Computed values

Crystal; Symmetry; Case; Theory; Remark; Surface formation energy [J/m²]
AlGaCu2Te4 (100) surface; #82; -; DFT (r2SCAN); -; 0.70
Y4O4NF; P-3m1; (0001) surface; r²SCAN+rVV10; -; 0.64
AuO2; Pnma; (201) surface; r²SCAN+rVV10; -; 0.73
rhombohedral BiFeO3; R3c; (0001) surface; DFT (r2SCAN); may be polar; 1.02
V5Si3; I4/mcm; (321) surface; DFT (r2SCAN); -; 2.66
Ti2Mo2Ru; I4/mmm; (118) surface; DFT (r2SCAN); -; 2.97
PbTaTi2C2 (0001) surface; #194; -; DFT (r2SCAN); -; 1.17
YAg8Al4; I4/mmm; (110) surface; DFT (r2SCAN); -; 1.21
Zr2Ni5Rh; Amm2; (100) surface; DFT (r2SCAN); -; 2.20
Ti3Sc2B2C4 (10-17) surface; #194; -; DFT (r2SCAN); -; 2.62
LiBiO4H2 (100) surface; #12; -; r²SCAN+D4; -; 0.38
MoSi2N4 (0001) surface; #160; -; r²SCAN+rVV10; -; 0.21